DFT results

When diffusion of the O vacancy along the Σ5 (310)[001] symmetric tilt grain boundary in rock-salt MgO (charge 0) is calculated with DD-PBE0 (remark: the same calculation in r2SCAN missed its lab check; not relaxed in its magnetic state), the E<sub>segr</sub> vs the same defect in bulk MgO (<0 = bound) is -0.61 eV.